Computed values

We ran Boltzmann equation in the hybrid HSE06 on K4ZnMnV4O14 [P-4, no. 81] (temperature: 300) and found that its mean relative phonon linewidth at 300 K (BTE, HSE06) is 7.58 % and its coherence fraction κ_C/κ_L at 300 K (HSE06, BTE) is 51.06 %.

When CsRbCdSnTe4 [Fdd2, no. 43] (temperature: 300) is calculated with Boltzmann equation in the hybrid HSE06, the mean relative phonon linewidth at 300 K (BTE, HSE06) is 17.85 %.

When Cs2Ga2O(AsO4)2 [P-1, no. 2] (temperature: 300) is calculated with Boltzmann equation in the hybrid HSE06, the mean relative phonon linewidth at 300 K (BTE, HSE06) is 20.62 %.

We ran Boltzmann equation in the hybrid HSE06 on CsBe2I5 [P31m, no. 157] (temperature: 300) and found that its mean relative phonon linewidth at 300 K (BTE, HSE06) is 9.40 %.